[Boltzmann equation in r²SCAN+U] InFe3O6 (No. 206), temperature: 300, grain: 50: average phonon linewidth-to-frequency ratio at 300 K from the Boltzmann transport equation with r2SCAN+U = 2.51 %, wave-like tunneling fraction of the lattice thermal conductivity at 300 K from the Boltzmann transport equation with r2SCAN+U = 16.07 %
[Boltzmann equation in r²SCAN+U] CuGdO2 (No. 166), temperature: 300, grain: 50: average phonon linewidth-to-frequency ratio at 300 K from the Boltzmann transport equation with r2SCAN+U = 2.10 %, wave-like tunneling fraction of the lattice thermal conductivity at 300 K from the Boltzmann transport equation with r2SCAN+U = 0.64 %
[Boltzmann equation in r²SCAN+U] TiNiGe2O7 (No. 1), temperature: 300: average phonon linewidth-to-frequency ratio at 300 K from the Boltzmann transport equation with r2SCAN+U = 2.00 %, wave-like tunneling fraction of the lattice thermal conductivity at 300 K from the Boltzmann transport equation with r2SCAN+U = 7.00 %
[Boltzmann equation in r²SCAN+U] WMo2O6 (P-31m), temperature: 300: average phonon linewidth-to-frequency ratio at 300 K from the Boltzmann transport equation with r2SCAN+U = 0.95 %, wave-like tunneling fraction of the lattice thermal conductivity at 300 K from the Boltzmann transport equation with r2SCAN+U = 0.91 %
[Boltzmann equation in r²SCAN+U] Ni4MnO5 (R-3m), temperature: 300: average phonon linewidth-to-frequency ratio at 300 K from the Boltzmann transport equation with r2SCAN+U = 1.70 %, wave-like tunneling fraction of the lattice thermal conductivity at 300 K from the Boltzmann transport equation with r2SCAN+U = 4.00 %
[Boltzmann equation in r²SCAN+U] Cu4NiRh2SnO8 (P2/m), temperature: 300: average phonon linewidth-to-frequency ratio at 300 K from the Boltzmann transport equation with r2SCAN+U = 0.71 %, wave-like tunneling fraction of the lattice thermal conductivity at 300 K from the Boltzmann transport equation with r2SCAN+U = 0.89 %
[Boltzmann equation in r²SCAN+U] Na4NiO3 (P21/c): average phonon linewidth-to-frequency ratio at 300 K from the Boltzmann transport equation with r2SCAN+U = 10.3 %
[Boltzmann equation in r²SCAN+U] Cu3GeO4 (No. 12), temperature: 300: average phonon linewidth-to-frequency ratio at 300 K from the Boltzmann transport equation with r2SCAN+U = 1.14 %, wave-like tunneling fraction of the lattice thermal conductivity at 300 K from the Boltzmann transport equation with r2SCAN+U = 0.91 %
[Boltzmann equation in r²SCAN+U] Mg3VO4 (Pm-3m), temperature: 300: average phonon linewidth-to-frequency ratio at 300 K from the Boltzmann transport equation with r2SCAN+U = 0.68 %, wave-like tunneling fraction of the lattice thermal conductivity at 300 K from the Boltzmann transport equation with r2SCAN+U = 1.30 %
[Boltzmann equation in r²SCAN+U] CuCmO2 (R-3m), temperature: 300, grain: 50: average phonon linewidth-to-frequency ratio at 300 K from the Boltzmann transport equation with r2SCAN+U = 3.84 %, wave-like tunneling fraction of the lattice thermal conductivity at 300 K from the Boltzmann transport equation with r2SCAN+U = 3.03 %
[Boltzmann equation in r²SCAN+U] CuPtO2 (Pmna), temperature: 300: average phonon linewidth-to-frequency ratio at 300 K from the Boltzmann transport equation with r2SCAN+U = 0.59 %, wave-like tunneling fraction of the lattice thermal conductivity at 300 K from the Boltzmann transport equation with r2SCAN+U = 0.20 %
[Boltzmann equation in r²SCAN+U] VMg4O5 (No. 166), temperature: 300: average phonon linewidth-to-frequency ratio at 300 K from the Boltzmann transport equation with r2SCAN+U = 0.73 %, wave-like tunneling fraction of the lattice thermal conductivity at 300 K from the Boltzmann transport equation with r2SCAN+U = 6.37 %
[Boltzmann equation in r²SCAN+U] Ag4Mn3O8 (R32): average phonon linewidth-to-frequency ratio at 300 K from the Boltzmann transport equation with r2SCAN+U = 8.01 %
[Boltzmann equation in r²SCAN+U] tungsten(IV) oxide (No. 225), temperature: 300: average phonon linewidth-to-frequency ratio at 300 K from the Boltzmann transport equation with r2SCAN+U = 0.86 %, wave-like tunneling fraction of the lattice thermal conductivity at 300 K from the Boltzmann transport equation with r2SCAN+U = 0.71 %
[Boltzmann equation in r²SCAN+U] Mn4B6O13 (No. 217), temperature: 300, grain: 20: average phonon linewidth-to-frequency ratio at 300 K from the Boltzmann transport equation with r2SCAN+U = 1.04 %, wave-like tunneling fraction of the lattice thermal conductivity at 300 K from the Boltzmann transport equation with r2SCAN+U = 2.99 %
[Boltzmann equation in r²SCAN+U] Al2MnMgO6 (No. 146), temperature: 300: average phonon linewidth-to-frequency ratio at 300 K from the Boltzmann transport equation with r2SCAN+U = 0.80 %, wave-like tunneling fraction of the lattice thermal conductivity at 300 K from the Boltzmann transport equation with r2SCAN+U = 2.00 %